DFT results

LDA predicts that a sheet of PtSeTe in P3m1 (2 layers) (remark: doubtful) has a work function of 5.37 eV.
PBEsol predicts that a (11-20)-oriented surface of CuCrS2 in R3m, no. 160 (3.5 Å thick layer) has a work function of 4.81 eV.
LDA gives a (10-10)-oriented surface of ZrN in P63/mmc, no. 194 (8.3 Å thick layer) a work function of 3.61 eV. As measured, ZrN (Fm-3m) has a work function of 3.9 eV.
LDA gives a (001)-oriented surface of WIrO4 in P21/c, no. 14 (5.2 Å thick layer) a work function of 6.09 eV.
PBEsol gives a (001)-oriented surface of tetragonal CsO2 in I4/mmm, no. 139 (10.7 Å thick layer) a work function of 4.22 eV.
PBE predicts that the (10-10) surface of Ta2ZrN3 in P-62m (4.6 Å film) has a work function of 4.76 eV.
PBE predicts that a (010)-oriented surface of Pd2GeSi in Pmc21, no. 26 (6.3 Å thick layer) has a work function of 4.29 eV.
PBE predicts that a (100)-oriented surface of TaRe in Cmmm, no. 65 (9.4 Å thick layer) has a work function of 3.99 eV.
LDA gives the (10-10) surface of Cr3NiSb4 in P-3m1 (10.3 Å film) a work function of 4.81 eV.
optB88-vdW predicts that the (10-10) surface of HfRe2 in P63/mmc (9.0 Å film) has a work function of 4.27 eV.
RPBE predicts that a (100)-oriented surface of MnP-type NiSi (5.1 Å thick layer) has a work function of 4.66 eV. Experimentally, NiSi (Pnma) has a work function of 4.82 eV.
LDA predicts that an ultrathin sheet of GeBiSbTe4 in R3m, no. 160 (2 monolayers) (remark: doubtful) has a work function of 4.68 eV.
WC predicts that a (110) slab of RhPd (thickness ≈ 8 Å, indexed as {100} in the underlying cubic cell, Fe substituted for the outermost Pd) has a work function of 4.51 eV.
r²SCAN gives a (100)-oriented surface of ZrTiSi2 in P21/m, no. 11 (10.3 Å thick layer) a work function of 3.53 eV.
PBE gives a (010)-oriented surface of TaNbP2 in Imm2, no. 44 (8.4 Å thick layer) a work function of 4.72 eV.
optB86b-vdW predicts that a (110) slab of PdZnAl (t ≈ 8 Å, outermost Zn atoms replaced with Hg) has a work function of 4.31 eV.